formula, system, theory, remark, result
gaseous HN(CH3)2, -, PBE0-D3(BJ), -, μ 0.96 D; highest occupied molecular orbital energy -6.40 eV; computed E_LUMO − E_HOMO 6.26 eV; zero-point correction 243.0 kJ/mol; standard entropy S° at 298 K 271 J/(mol K)
gaseous Al(acnac)3, acnac: 4-methylamino-3-penten-2-onato, PBE0-D3(BJ), -, electric dipole moment 2.01 D; highest occupied molecular orbital (HOMO) energy -5.57 eV; computed ΔE_HOMO-LUMO 4.84 eV; ZPE correction to the electronic energy 1219.1 kJ/mol; standard entropy S° at 298 K 753 J/(mol K); calculated harmonic wavenumber of the strongest IR absorption band 1591 1/cm
gaseous SiMe3, -, PBE0-D3(BJ), -, electric dipole moment 0.73 D; highest occupied molecular orbital (HOMO) energy -5.20 eV; computed ΔE_HOMO-LUMO 3.71 eV; ZPE correction to the electronic energy 287.4 kJ/mol; standard entropy S° at 298 K 337 J/(mol K); calculated harmonic wavenumber of the strongest IR absorption band 860 1/cm
gaseous W(NtBu)(NMe2), name: (tert-butylimido)(dimethylamido)tungsten, ωB97M-V without VV10//ωB97X-D3(BJ), a ground state's spin is unsure, electric dipole moment 2.15 D
gaseous RhCp(CO)2, name: dicarbonyl(cyclopentadienyl)rhodium, ωB97M-V without VV10//ωB97X-D3(BJ), -, electric dipole moment 2.36 D
gaseous GaEt3, name: triethylgallium (TEGa), ωB97M-V without VV10//ωB97X-D3(BJ), -, electric dipole moment 0.01 D
neutral Fe atom interacting with a neutral W atom in vacuum, "most stable electronic state found, plus sign indicates excess positive charge on the W side", scalar-relativistic r²SCAN, -, electric dipole moment at an internuclear distance of 1.3 Å 0.28 D; electric dipole moment at an internuclear distance of 1.4 Å 0.49 D; electric dipole moment at an internuclear distance of 1.5 Å 0.71 D; electric dipole moment at an internuclear distance of 1.6 Å 0.85 D; electric dipole moment at an internuclear distance of 1.8 Å 1.20 D; electric dipole moment at an internuclear distance of 2 Å 1.20 D
gaseous CuCl(CNMe), name: chloro(methyl isocyanide)copper, ωB97M-V without VV10//ωB97X-D3(BJ), -, electric dipole moment 10.69 D
an isolated pair of neutral Mn and Tl atoms, "lowest electronic state found, positive if the Tl end is positive", scalar-relativistic r²SCAN, -, electric dipole moment at an internuclear distance of 0.3 Å -3.08 D; electric dipole moment at an internuclear distance of 0.35 Å 2.79 D; electric dipole moment at an internuclear distance of 0.4 Å 3.21 D; electric dipole moment at an internuclear distance of 0.45 Å 2.49 D; electric dipole moment at an internuclear distance of 0.5 Å 0.82 D; electric dipole moment at an internuclear distance of 0.6 Å -2.16 D
gaseous ZnCl(OiPr), name: chloro(isopropoxo)zinc, ωB97M-V without VV10//ωB97X-D3(BJ), -, electric dipole moment 1.99 D
neutral Se atom interacting with a neutral La atom in vacuum, "most stable electronic state found, plus sign indicates excess positive charge on the La side", scalar-relativistic r²SCAN, -, electric dipole moment at an internuclear distance of 0.3 Å -2.96 D; electric dipole moment at an internuclear distance of 0.35 Å -2.58 D; electric dipole moment at an internuclear distance of 0.4 Å -1.25 D; electric dipole moment at an internuclear distance of 0.45 Å -1.20 D; electric dipole moment at an internuclear distance of 0.5 Å 0.74 D; electric dipole moment at an internuclear distance of 0.6 Å 0.73 D
gaseous SiFCl, name: chlorofluorosilylene, ωB97M-V without VV10//ωB97X-D3(BJ), -, electric dipole moment 1.21 D; mean static electronic polarizability volume α′ 6.47 Å³
neutral F atom interacting with a neutral Si atom in vacuum, "most stable electronic state found, plus sign indicates excess positive charge on the Si side", scalar-relativistic r²SCAN, -, electric dipole moment at an internuclear distance of 1.4 Å -0.46 D
neutral He atom interacting with a neutral Ne atom in vacuum, "most stable electronic state found, plus sign indicates excess positive charge on the Ne side", scalar-relativistic r²SCAN, -, electric dipole moment at an internuclear distance of 1.2 Å 0.36 D; electric dipole moment at an internuclear distance of 1.3 Å 0.23 D; electric dipole moment at an internuclear distance of 1.4 Å 0.14 D; electric dipole moment at an internuclear distance of 1.5 Å 0.09 D; electric dipole moment at an internuclear distance of 1.6 Å 0.06 D; electric dipole moment at an internuclear distance of 1.8 Å 0.02 D
gaseous Ba(guan)2, "guan: N,N'-diisopropyl-2-dimethylamidoguanidinato", PBE0-D3(BJ), -, electric dipole moment 2.40 D; highest occupied molecular orbital (HOMO) energy -5.17 eV; computed ΔE_HOMO-LUMO 4.49 eV; ZPE correction to the electronic energy 1514.2 kJ/mol; standard entropy S° at 298 K 856 J/(mol K); calculated harmonic wavenumber of the strongest IR absorption band 1546 1/cm
neutral Ru atom interacting with a neutral Pd atom in vacuum, "most stable electronic state found, plus sign indicates excess positive charge on the Pd side", scalar-relativistic r²SCAN, -, electric dipole moment at an internuclear distance of 0.35 Å -1.41 D; electric dipole moment at an internuclear distance of 0.4 Å -0.98 D; electric dipole moment at an internuclear distance of 0.45 Å -1.10 D; electric dipole moment at an internuclear distance of 0.5 Å -1.26 D; electric dipole moment at an internuclear distance of 0.6 Å -1.20 D; electric dipole moment at an internuclear distance of 0.7 Å -2.00 D
neutral Cr atom interacting with a neutral Tl atom in vacuum, "most stable electronic state found, plus sign indicates excess positive charge on the Tl side", scalar-relativistic r²SCAN, -, electric dipole moment at an internuclear distance of 0.3 Å -2.41 D; electric dipole moment at an internuclear distance of 0.35 Å 2.53 D; electric dipole moment at an internuclear distance of 0.4 Å 2.90 D; electric dipole moment at an internuclear distance of 0.45 Å 2.64 D; electric dipole moment at an internuclear distance of 0.5 Å 0.31 D; electric dipole moment at an internuclear distance of 0.6 Å -3.23 D
gaseous Al(tmeda)H3, "from the crystal with space group P21/c, 4 formula units per primitive cell", rev-vdW-DF2, -, electric dipole moment 5.24 D; harmonic frequency of the softest vibrational mode 42 1/cm
gaseous Ru(C5H4Me)(CO)2Cl, "from the crystal with space group P21/c, 4 formula units per primitive cell", rev-vdW-DF2, -, electric dipole moment 6.17 D; harmonic frequency of the softest vibrational mode 25 1/cm; Ru-Cl bond length (avg.) 2.390 angstrom; Ru-C bond length (avg.) 2.150 angstrom
gaseous SeCl(NHtBu), -, PBE0-D3(BJ), -, electric dipole moment 3.19 D; highest occupied molecular orbital (HOMO) energy -6.53 eV; computed ΔE_HOMO-LUMO 4.87 eV; ZPE correction to the electronic energy 367.8 kJ/mol; standard entropy S° at 298 K 409 J/(mol K); calculated harmonic wavenumber of the strongest IR absorption band 584 1/cm
gaseous Rh(hfac)(C2H4)2, "from the crystal with space group Pnma, 4 formula units per primitive cell", rev-vdW-DF2, -, electric dipole moment 2.53 D; harmonic frequency of the softest vibrational mode 14 1/cm; Rh-O bond length (avg.) 2.049 angstrom; Rh-C bond length (avg.) 2.121 angstrom
an isolated pair of neutral Be and Ge atoms, "lowest electronic state found, positive if the Ge end is positive", scalar-relativistic r²SCAN, -, electric dipole moment at an internuclear distance of 1.4 Å -1.23 D; electric dipole moment at an internuclear distance of 1.5 Å -1.53 D; electric dipole moment at an internuclear distance of 1.6 Å -1.67 D; electric dipole moment at an internuclear distance of 1.8 Å -1.82 D; electric dipole moment at an internuclear distance of 2 Å -1.52 D
gaseous PdF3, name: palladium trifluoride, ωB97M-V without VV10//ωB97X-D3(BJ), -, electric dipole moment 2.94 D
gaseous Rh(CH2CHCH2)(CO), -, ωB97X-D3(BJ), -, electric dipole moment 1.87 D
gaseous Ti(NH2)(NMe2)3, -, PBE0-D3(BJ), -, electric dipole moment 0.40 D; highest occupied molecular orbital (HOMO) energy -5.87 eV; computed ΔE_HOMO-LUMO 5.51 eV; ZPE correction to the electronic energy 706.4 kJ/mol; standard entropy S° at 298 K 564 J/(mol K); calculated harmonic wavenumber of the strongest IR absorption band 2967 1/cm
neutral Cr atom interacting with a neutral As atom in vacuum, "most stable electronic state found, plus sign indicates excess positive charge on the As side", scalar-relativistic r²SCAN, -, electric dipole moment at an internuclear distance of 1.2 Å 0.53 D; electric dipole moment at an internuclear distance of 1.3 Å -0.11 D; electric dipole moment at an internuclear distance of 1.4 Å -0.99 D; electric dipole moment at an internuclear distance of 1.5 Å -1.72 D; electric dipole moment at an internuclear distance of 1.6 Å -2.28 D; electric dipole moment at an internuclear distance of 1.8 Å -3.07 D
neutral Al atom interacting with a neutral Mn atom in vacuum, "most stable electronic state found, plus sign indicates excess positive charge on the Mn side", scalar-relativistic r²SCAN, -, electric dipole moment at an internuclear distance of 1.6 Å 0.54 D; electric dipole moment at an internuclear distance of 1.8 Å 0.88 D; electric dipole moment at an internuclear distance of 2 Å 1.19 D; electric dipole moment at an internuclear distance of 2.2 Å 1.50 D
gaseous AlMe2Cl(AsH3), -, PBE0-D3(BJ), -, electric dipole moment 3.99 D; highest occupied molecular orbital (HOMO) energy -7.44 eV; computed ΔE_HOMO-LUMO 6.65 eV; ZPE correction to the electronic energy 254.2 kJ/mol; standard entropy S° at 298 K 434 J/(mol K); calculated harmonic wavenumber of the strongest IR absorption band 683 1/cm
gaseous Ru(mmp)3, mmp: 1-methoxy-2-methyl-2-propoxo, PBE0-D3(BJ), -, electric dipole moment 2.65 D; highest occupied molecular orbital (HOMO) energy -4.74 eV; computed ΔE_HOMO-LUMO 3.84 eV; ZPE correction to the electronic energy 1260.8 kJ/mol; standard entropy S° at 298 K 723 J/(mol K); calculated harmonic wavenumber of the strongest IR absorption band 981 1/cm
gaseous RuH2(C2H5)Cp(CO), -, ωB97X-D3(BJ), "a species has a lower, rearranged form", electric dipole moment 2.80 D
gaseous Zr(OiPr)4, -, PBE0-D3(BJ), -, electric dipole moment 0.30 D; highest occupied molecular orbital (HOMO) energy -7.37 eV; computed ΔE_HOMO-LUMO 7.09 eV; ZPE correction to the electronic energy 1026.6 kJ/mol; standard entropy S° at 298 K 734 J/(mol K); calculated harmonic wavenumber of the strongest IR absorption band 1203 1/cm
neutral Na atom interacting with a neutral Bi atom in vacuum, "most stable electronic state found, plus sign indicates excess positive charge on the Bi side", scalar-relativistic r²SCAN, -, electric dipole moment at an internuclear distance of 2 Å -5.15 D; electric dipole moment at an internuclear distance of 2.2 Å -4.67 D; electric dipole moment at an internuclear distance of 2.4 Å -5.29 D; electric dipole moment at an internuclear distance of 2.6 Å -5.76 D